scheelite-type gadolinium(III) arsenate; r²SCAN; elongation of the equilibrium shape 1; flatness of the equilibrium shape 1.29; share of the equilibrium shape on its main form of face 38 %; mean surface energy of the equilibrium shape 1.12 J/m²; formation energy of a 5 nm particle -2.459 eV per atom; sphericity of the equilibrium shape 0.924
Sc₂(CN₂)₃ (scandium carbodiimide) (R3̄c); r²SCAN; elongation of the equilibrium shape 1.83; flatness of the equilibrium shape 1; share of the equilibrium shape on its main form of face 93 %; mean surface energy of the equilibrium shape 0.58 J/m²; formation energy of a 5 nm particle -0.791 eV per atom; sphericity of the equilibrium shape 0.79
LaMg2Bi2 (P-3m1); r²SCAN+rVV10; elongation of the equilibrium shape 1; flatness of the equilibrium shape 1.009; share of the equilibrium shape on its main form of face 38 %; mean surface energy of the equilibrium shape 0.57 J/m²; formation energy of a 5 nm particle -0.504 eV per atom; sphericity of the equilibrium shape 0.95
Ti₆C₅ (C2/m); r²SCAN+rVV10; elongation of the equilibrium shape 1.01; flatness of the equilibrium shape 1.01; share of the equilibrium shape on its main form of face 62 %; mean surface energy of the equilibrium shape 2.31 J/m²; formation energy of a 5 nm particle -0.778 eV per atom; sphericity of the equilibrium shape 0.83